Computed values

formula, space group, theory, daylight transmittance of a 10 nm film [%], hyperbolic spectral bandwidth Δ(ħω) [eV], average imaginary part of the interband relative permittivity (800–2500 nm)
cesium carbide (CsC8), P6_222, r2SCAN, 94, 0.96, 5.2